Calculated properties

Q: What does HSE06 give for Ti6PdIn (Pm-3) (remark: without LO-TO splitting)?
A: The highest-frequency Γ mode without LO–TO splitting is 328 1/cm.

Q: What does HSE06 give for Nb₂PtAl₃ (#65) ((001)-plane biaxial strain: -1%) (remark: without LO-TO splitting)?
A: The highest-frequency Γ mode without LO–TO splitting is 356 1/cm.

Q: What does LDA give for Ti2Pt2GeSn (R3m) (remark: without LO-TO splitting)?
A: The highest-frequency Γ mode without LO–TO splitting is 296 1/cm.

Task: estimate the PBEsol result for Al6PAs4Sb (P3m1) (remark: without LO-TO splitting).
Answer: highest-frequency Γ mode without LO–TO splitting 426 1/cm

Q: What does r2SCAN give for IrPt₂ (#164) (remark: without LO-TO splitting)?
A: The highest-frequency Γ mode without LO–TO splitting is 172 1/cm.

Task: estimate the MACE-MPA-0 (machine-learned potential) result for HfPd (P4/nmm) (remark: without LO-TO splitting).
Answer: highest-frequency Γ mode without LO–TO splitting 149 1/cm

Q: What does PBEsol give for Au₇Ge (#225) (remark: without LO-TO splitting)?
A: The highest-frequency Γ mode without LO–TO splitting is 151 1/cm.

Q: What does HSE06 give for Ca₂AuCuP₂ (#187) ((101̄0)-plane biaxial strain: +0.5%) (remark: without LO-TO splitting)?
A: The highest-frequency Γ mode without LO–TO splitting is 284 1/cm.

Q: What does PET-OMat-S (machine-learned potential) give for MoNi (#129) (lattice parameters set to TaNi values) (remark: without LO-TO splitting)?
A: The highest-frequency Γ mode without LO–TO splitting is 184 1/cm.

Task: estimate the PBEsol result for Cd₄SSeTe₂ (#111) (remark: without LO-TO splitting).
Answer: highest-frequency Γ mode without LO–TO splitting 242 1/cm

Task: estimate the PET-OMAD-S+D3(BJ) (machine-learned potential) result for LiLa₂NbO₆ (#14) (applied [001]–[010] shear of +3%) (remark: without LO-TO splitting).
Answer: highest-frequency Γ mode without LO–TO splitting 681 1/cm

Task: estimate the PBEsol result for L21 Fe2MnGa (Fm-3m) (remark: not the ground state; without LO-TO splitting).
Answer: highest-frequency Γ mode without LO–TO splitting 288 1/cm

Q: What does vdW-DF-cx give for 1T-niobium diselenide (remark: without LO-TO splitting)?
A: The highest-frequency Γ mode without LO–TO splitting is 308 1/cm.

Q: What does PBEsol give for Pb₃SSe₂ (#164) (remark: without LO-TO splitting)?
A: The highest-frequency Γ mode without LO–TO splitting is 200 1/cm.

Q: What does PBEsol give for LaAgMgGa₄ (#123) (remark: without LO-TO splitting)?
A: The highest-frequency Γ mode without LO–TO splitting is 233 1/cm.

Q: What does r2SCAN give for fluorite-type platinum dialuminide (under uniaxial strain of -1.2% in the [111] direction) (remark: without LO-TO splitting)?
A: The highest-frequency Γ mode without LO–TO splitting is 299 1/cm.

Task: estimate the PBEsol result for Ta₃W₂ (#139) (remark: without LO-TO splitting).
Answer: highest-frequency Γ mode without LO–TO splitting 183 1/cm

Q: What does MACE-MPA-0 (machine-learned potential) give for La2PtCu (Amm2) (remark: without LO-TO splitting)?
A: The highest-frequency Γ mode without LO–TO splitting is 116 1/cm.

Task: estimate the PBEsol result for RbCaSb (P4/nmm) (remark: without LO-TO splitting).
Answer: highest-frequency Γ mode without LO–TO splitting 198 1/cm

Task: estimate the r2SCAN result for lutetium pyrosilicate (#12) (remark: without LO-TO splitting).
Answer: highest-frequency Γ mode without LO–TO splitting 1107 1/cm

Q: What does r2SCAN give for BaCaMgTe₃ (#63) (remark: without LO-TO splitting)?
A: The highest-frequency Γ mode without LO–TO splitting is 279 1/cm.

Task: estimate the MEAM (force field) result for PdCu2 (C2/m) (+1.2% uniaxial strain along [100]) (remark: without LO-TO splitting).
Answer: highest-frequency Γ mode without LO–TO splitting 208 1/cm

Task: estimate the HSE06 result for vanadium diboride (#166) (remark: without LO-TO splitting).
Answer: highest-frequency Γ mode without LO–TO splitting 1000 1/cm

Task: estimate the PBEsol result for L12 Pd₃Ag ((001)-plane biaxial strain: -2.25%) (remark: without LO-TO splitting).
Answer: highest-frequency Γ mode without LO–TO splitting 232 1/cm

Task: estimate the r2SCAN result for MoAlB₄ (#191) (remark: without LO-TO splitting).
Answer: highest-frequency Γ mode without LO–TO splitting 910 1/cm

Q: What does LC-ωPBE give for HfSn₂O₆ (#162) (under uniaxial strain of +1.2% in the [0001] direction) (remark: without LO-TO splitting)?
A: The highest-frequency Γ mode without LO–TO splitting is 756 1/cm.

Q: What does r2SCAN give for BaCdOPo (#186) ((101̄0) biaxial strain, ε∥ = +2.25%, ε⊥ = 0) (remark: without LO-TO splitting)?
A: The highest-frequency Γ mode without LO–TO splitting is 480 1/cm.

Task: estimate the r2SCAN result for Cd₃ZnS₃Se (#160) (remark: without LO-TO splitting).
Answer: highest-frequency Γ mode without LO–TO splitting 287 1/cm

Task: estimate the MACE-MPA-0 (machine-learned potential) result for Mg₆NiPtPd₄ (#139) (under uniaxial strain of -0.8% in the [001] direction) (remark: doubtful: it relaxed to a cell whose proportions differ from the given one's by over 8%; without LO-TO splitting).
Answer: highest-frequency Γ mode without LO–TO splitting 286 1/cm

Q: What does HISS give for niobium monoselenide (#194) (lattice parameters set to NbS values) (remark: without LO-TO splitting)?
A: The highest-frequency Γ mode without LO–TO splitting is 313 1/cm.

Q: What does PBEsol give for Mg2Ru2P (P4/mbm) (remark: without LO-TO splitting)?
A: The highest-frequency Γ mode without LO–TO splitting is 428 1/cm.

Q: What does r2SCAN give for CaZn3SeTe3 (R3m) (remark: without LO-TO splitting)?
A: The highest-frequency Γ mode without LO–TO splitting is 233 1/cm.